Calculated properties

| Formula | System | Functional | Remark | kt^2 [%] |
|---|---|---|---|---|
| wurtzite Al0.67Sc0.33N containing 16.7 at.% boron relative to total cations | zero stress, one Al24Sc16B8N48 special quasirandom structure (SQS) | r2SCAN | the same calculation in r2SCAN+rVV10 missed its lab check | 15.7 |
| wurtzite GaN with Be on 8.33% of the cation sites and Ge on 8.33% of the cation sites | stress-free, one quasi-random Ga40Be4Ge4N48 cell | PBEsol | not checked against measurements | 1.1 |
| wurtzite GaN with Ca on 8.33% of the cation sites and Ti on 8.33% of the cation sites | (0001) film at -2% biaxial strain, one quasi-random Ga40Ca4Ti4N48 cell | LDA | not checked against measurements | 1.9 |
| wz-Al0.75Sc0.25N with O impurities on 6.25% of anion lattice sites, compensated by vacancies on 2.08% of cation lattice sites | (0001) film, -1% epitaxial strain, one Al35Sc12N45O3 SQS supercell | r2SCAN | the same calculation in r2SCAN+rVV10 missed its lab check | 10.0 |
| wurtzite GaN containing 33.3 at.% lutetium relative to total cations | (0001) film, +1% epitaxial strain, one Ga32Lu16N48 SQS supercell | r²SCAN+rVV10 | not checked against measurements | 14.2 |
| Mg-Nb co-doped wurtzite GaN with 16.7% Mg and 8.33% Nb on the cation sites | zero stress, one Ga36Mg8Nb4N48 special quasirandom structure (SQS) | PBEsol | not checked against measurements | 3.3 |
| wurtzite GaN containing 33.3 at.% lanthanum relative to total cations | (0001) film, -3% epitaxial strain, one Ga32La16N48 SQS supercell | r²SCAN+rVV10 | not checked against measurements; functionals disagree widely | 0.8 |
| Zn-W co-doped wurtzite GaN with 12.5% Zn and 4.17% W on the cation sites | zero stress, one Ga40Zn6W2N48 special quasirandom structure (SQS) | HSE06 | not checked against measurements | 1.3 |
| wurtzite Al0.75Sc0.25N containing 25 at.% gallium relative to total cations | zero stress, one Al24Sc12Ga12N48 special quasirandom structure (SQS) | r²SCAN+rVV10 | this method missed its lab check | 11.7 |
| Ca-Ti co-doped wurtzite AlN with 8.33% Ca and 8.33% Ti on the cation sites | zero stress, one Al40Ca4Ti4N48 special quasirandom structure (SQS) | HSE06 | the same calculation in r2SCAN+rVV10 missed its lab check | 8.7 |
| Mg-Ti co-doped wurtzite AlN with 16.7% Mg and 16.7% Ti on the cation sites | (0001) film, -3% epitaxial strain, one Al32Mg8Ti8N48 SQS supercell | r²SCAN+rVV10 | this method missed its lab check | 3.5 |
| wurtzite AlN containing 4.17 at.% erbium relative to total cations | zero stress, one Al46Er2N48 special quasirandom structure (SQS) | r2SCAN | the same calculation in r2SCAN+rVV10 missed its lab check | 7.2 |
| Zn-Ta co-doped wurtzite GaN with 16.7% Zn and 8.33% Ta on the cation sites | zero stress, one Ga36Zn8Ta4N48 special quasirandom structure (SQS) | LDA | not checked against measurements | 2.4 |
| Be-Ge co-doped wurtzite AlN with 4.17% Be and 4.17% Ge on the cation sites | zero stress, one Al44Be2Ge2N48 special quasirandom structure (SQS) | r²SCAN+rVV10 | this method missed its lab check | 6.1 |
| hexagonal wurtzite Al0.67Sc0.33N having Be on 18.8% of its cation sites and compensating vacancies on 6.25% of its N sites | zero stress, one Al23Sc16Be9N45 special quasirandom structure (SQS) | r2SCAN | the same calculation in r2SCAN+rVV10 missed its lab check | 22.7 |
| Zn-Hf co-doped wurtzite AlN with 8.33% Zn and 8.33% Hf on the cation sites | (0001) film, -2% epitaxial strain, one Al40Zn4Hf4N48 SQS supercell | LDA | the same calculation in r2SCAN+rVV10 missed its lab check | 6.2 |
| wurtzite AlN containing 16.7 at.% iron relative to total cations | zero stress, one Al40Fe8N48 special quasirandom structure (SQS) | HSE06 | the same calculation in r2SCAN+rVV10 missed its lab check; an electronic state is unsure | 5.9 |
| GaN (wurtzite), Ti content 12.5% of cation sites, compensating cation vacancies 4.17% of cation sites | zero stress, one Ga40Ti6N48 special quasirandom structure (SQS) | PBEsol | not checked against measurements | 2.7 |
| wurtzite GaN with Sr on 12.5% of the cation sites and Hf on 12.5% of the cation sites | stress-free, one quasi-random Ga36Sr6Hf6N48 cell | HSE06 | not checked against measurements | 2.9 |
| hexagonal wurtzite GaN with a cation-site Mg fraction of 4.17% and an anion-site O fraction of 4.17% | zero stress, one Ga46Mg2N46O2 special quasirandom structure (SQS) | HSE06 | not checked against measurements | 1.8 |
| Ca-V co-doped wurtzite AlN with 8.33% Ca and 4.17% V on the cation sites | zero stress, one Al42Ca4V2N48 special quasirandom structure (SQS) | r²SCAN+rVV10 | this method missed its lab check | 8.0 |
| wurtzite GaN containing 8.33 at.% lanthanum relative to total cations | (0001) film, +1% epitaxial strain, one Ga44La4N48 SQS supercell | r²SCAN+rVV10 | not checked against measurements | 2.9 |
| hexagonal wurtzite Al0.75Sc0.25N with a cation-site Ti fraction of 8.33% and an anion-site C fraction of 8.33% | zero stress, one Al32Sc12Ti4C4N44 special quasirandom structure (SQS) | LDA | the same calculation in r2SCAN+rVV10 missed its lab check | 24.0 |
| wurtzite Al0.75Sc0.25N containing 12.5 at.% gadolinium relative to total cations | zero stress, one Al30Sc12Gd6N48 special quasirandom structure (SQS) | r2SCAN | the same calculation in r2SCAN+rVV10 missed its lab check | 17.4 |